First-principles data

Ca3MgB16 (space group Pm) by r2SCAN (remark: doubtful: it includes the strain energy of another functional's geometry) -> E_f -0.32 eV per atom
orthorhombic GaAlTi6N2 (space group Amm2, orthorhombic) by SevenNet-0 (machine-learned potential) -> E_f -1.06 eV per atom